First-principles data

compound	system	method	remark	cobalt-59 hyperfine interaction tensor eigenvalue closest to zero [MHz]	⁵⁹Co principal hyperfine coupling constant (second largest in magnitude) [MHz]	principal value of A(⁵⁹Co) with the largest absolute value [MHz]	core-polarization contribution to the isotropic hyperfine coupling of ⁵⁹Co [MHz]
cubic In2O3	Co replacing In, charge -1, spin 3/2, on the In site with 6 O at a mean 2.19 Å, about C2 symmetry, nucleus: Co with 6 O at 2.09 to 2.24 Å, part of the defect and with the most spin	HSE06 hybrid DFT	transition-metal guests' couplings missed their lab check; the orbital term is left out, and may be large	-149	-163	-182	-238